First-principles data

compound, symmetry, system, theory, remark, result
La2PdIrGa4, Amm2, -, DFT (r2SCAN), without LO-TO splitting, highest zone-center phonon frequency 214 cm⁻¹
Co6GdLaB4, P6/mmm, -, BEEF-vdW, -, density of states within about 0.4 eV of the Fermi level 0.634 states/eV per atom; spin polarisation near the Fermi level 1.42 %; largest spin moment on one atom 6.754 μB
InAu3, P63/mmc, -, DFT (LDA), doubtful: it includes the strain energy of another functional's geometry, formation energy -0.14 eV per atom
MgGe2, R-3m, -, MS1, -, volume 20.8 Å³ per atom
VTaNbC3, P-3m1, -, PET-OMat-S (machine-learned potential), -, volume 10.6 Å³ per atom
VHf3N, Pm-3m, -, DFT (PBEsol), -, Poisson's ratio (Hill average) 0.256; longitudinal speed of sound in a polycrystal 5.064 km/s; transverse speed of sound in a polycrystal 2.899 km/s; elastic Debye temperature 376.3 K
Zn2Cd2SSe3, P3m1, -, M05-2X, -, computed band gap 4.28 eV
SrBaO2, Pmma, -, DFT (r2SCAN), -, highest zone-centre vibration of the computed cell 471.5 cm⁻¹
SnHfSe3Te, P3m1, -, DFT (r2SCAN), doubtful: it includes the strain energy of another functional's geometry, formation energy -0.84 eV per atom
Pt4Pd4ZnAg, C2/m, -, hybrid DFT (HSE06), -, density of states within about 0.4 eV of the Fermi level 0.796 states/eV per atom
CoIrRuNb, Pmmm, at 4.5 gigapascals, DFT (r2SCAN), -, lowest optical phonon at the zone centre (negative if imaginary) 148.0 cm⁻¹
In3Cu2Sc, P6/mmm, -, hybrid DFT (HSE06), -, lowest optical phonon at the zone centre (negative if imaginary) -57.92 cm⁻¹